Q: What does r2SCAN+rVV10 give for the reaction Si-OH + CH3OH → Si-OCH3 + H2O of one molecule with one Si-OH bond in a-SiO2 (1 OH per 6 Si, Si36O75H6 supercell) (at one 1.61 Å bond picked for a low transition state, with the attacked Si bonded to 4 O, and the leaving O to 1 H and 1 Si at an angle of 120° to the bond, with the molecule beside it, before it reacts) (remark: the glass is a bond-switching model)?
A: The distance from the attacked Si to the leaving O is 1.59 Å, the distance from the attacked Si to the molecule's O is 3.69 Å, the distance from the molecule's O to the transferred H is 0.97 Å and the distance from the leaving O to the transferred H is 3.10 Å.